WNb<sub>2</sub>Si<sub>6</sub> in C222, orthorhombic, Al dopant on a Si site (Al<sub>Si</sub>) (next to 2 Nb, 9 Si and 3 W), dopant: Al, 16.7% by r2SCAN+SOC → DOS within ~0.4 eV of E<sub>F</sub> 0.306 states/eV per atom
MoTi<sub>3</sub>Si<sub>4</sub> in Cmc2<sub>1</sub>, orthorhombic, neutral B interstitial defect (B<sub>i</sub>), 32-atom supercell by HSE06 → DOS within ~0.4 eV of E<sub>F</sub> 0.427 states/eV per atom